First-principles data

| formula | space group | method | remark | result |
|---|---|---|---|---|
| ordered BaRh2GeAs0.5P0.5 | #38 | r2SCAN | - | avg. distance from As to its 4 NNs 2.428 angstrom |
| ordered In0.75Ga0.25As0.75P0.25 | #25 | HSE06 | - | avg. distance from As to its 4 NNs 2.600 angstrom |
| ZnPbAsSb | #9 | r2SCAN | - | avg. distance from As to its 4 NNs 2.603 angstrom |
| CsNaMg2AsP | Imm2 | r2SCAN | - | avg. distance from As to its 4 NNs 2.705 angstrom |
| ordered Mg0.5Cd0.5GeBiAs | #5 | PBEsol | - | avg. distance from As to its 4 NNs 2.559 angstrom; avg. distance from Bi to its 4 NNs 2.792 angstrom |
| ZnGePAs | Cc | HSE06 | - | avg. distance from As to its 4 NNs 2.450 angstrom |
| ordered CdGe0.5Si0.5As1.5P0.5 | #1 | r2SCAN | - | avg. distance from As to its 4 NNs 2.524 angstrom |
| ordered In0.2Al0.8As0.4Sb0.6 | #8 | HSE06 | - | avg. distance from As to its 4 NNs 2.513 angstrom |
| Au2SbAsS4 | #1 | PBEsol | - | avg. distance from As to its 4 NNs 2.443 angstrom |
| ordered InAs0.5Sb0.5 | #8 | r2SCAN | - | avg. distance from As to its 4 NNs 2.670 angstrom |
| ordered In0.25Ga0.75Sb0.25As0.75 | #6 | r2SCAN | - | avg. distance from As to its 4 NNs 2.523 angstrom; avg. distance from Sb to its 4 NNs 2.653 angstrom |
| ordered MnAs3.5P0.5 | #1 | r2SCAN | - | avg. distance from As to its 4 NNs 2.425 angstrom |
| ordered HgSn0.5Ge0.5As1.5P0.5 | #1 | r2SCAN | - | avg. distance from As to its 4 NNs 2.600 angstrom |
| Ag4Ta2AsPO12 | #1 | r2SCAN | doubtful: two programs disagree under PBEsol | avg. distance from As to its 4 NNs 1.683 angstrom |
| indium gallium aluminum arsenide (InGaAlAs3) | #9 | HSE06 | - | avg. distance from As to its 4 NNs 2.522 angstrom |
| ordered GaSb0.5As0.5 | #8 | r2SCAN | - | avg. distance from As to its 4 NNs 2.500 angstrom; avg. distance from Sb to its 4 NNs 2.617 angstrom |
| CdIn2SiAsP3 | #8 | HSE06 | - | avg. distance from As to its 4 NNs 2.562 angstrom; avg. distance from P to its 4 NNs 2.490 angstrom |
| Ru3As7P5 | P1 | HSE06 | - | avg. distance from As to its 4 NNs 2.406 angstrom |
| Lu2AsPO8 | #119 | r2SCAN | doubtful: two programs disagree under PBEsol | avg. distance from As to its 4 NNs 1.688 angstrom |
| Zn3Ge3P3SbAs2 | Cm | r2SCAN | - | avg. distance from As to its 4 NNs 2.533 angstrom; avg. distance from Sb to its 4 NNs 2.670 angstrom |
| Tl3AsO4 | #173 | r2SCAN | doubtful: two programs disagree under PBEsol | avg. distance from As to its 4 NNs 1.699 angstrom |
| In3Al3As5Sb | #8 | r2SCAN | - | avg. distance from As to its 4 NNs 2.561 angstrom |
| In2Ga2P2SbAs | P2 | HSE06 | - | avg. distance from As to its 4 NNs 2.563 angstrom; avg. distance from Sb to its 4 NNs 2.667 angstrom |
| MgGeAs2O8 | #12 | HSE06 | doubtful: two programs disagree under PBEsol | avg. distance from As to its 4 NNs 1.687 angstrom |
| Mg2Si2PSbAs2 | C2 | r2SCAN | - | avg. distance from As to its 4 NNs 2.505 angstrom; avg. distance from Sb to its 4 NNs 2.677 angstrom |
| In2Ga2PSbAsN | #6 | r2SCAN | - | avg. distance from As to its 4 NNs 2.528 angstrom; avg. distance from N to its 4 NNs 2.156 angstrom |
| ordered In0.25Ga0.25Al0.5As0.5Sb0.5 | #3 | HSE06 | - | avg. distance from As to its 4 NNs 2.549 angstrom |
| ordered Ga0.25Al0.75As0.5P0.25Sb0.25 | #6 | HSE06 | - | avg. distance from As to its 4 NNs 2.481 angstrom; avg. distance from P to its 4 NNs 2.423 angstrom |
| Ba2Mn2Ni2Sb3As | C2 | PBEsol | - | avg. distance from As to its 4 NNs 2.369 angstrom; avg. distance from Sb to its 4 NNs 2.581 angstrom |